{"formula": "rutile tin(IV) oxide", "sg": "P42/mnm, tetragonal", "case": "+1.6% biaxial strain in the (001) plane", "experiment": "unstrained SnO2 (rutile, P42/mnm): band gap = 3.7 eV (0 K)", "xc": "DFT-LDA", "calculated band gap [eV]": 0.72}
{"formula": "ordered NbAs0.5P0.5", "sg": "Imm2, orthorhombic", "case": "-1.5% biaxial strain in the (001) plane", "xc": "WC", "calculated band gap [eV]": 0.00}
{"formula": "InSbSe2Te", "case": "free-standing 2D crystal, +1% biaxial strain in its plane", "xc": "HSE06@PBE", "calculated band gap [eV]": 0.71}
{"formula": "ReTaV", "sg": "Imma, orthorhombic", "case": "+2% uniaxial strain along [001], other dimensions held", "xc": "GGA-PBEsol", "calculated band gap [eV]": 0.00}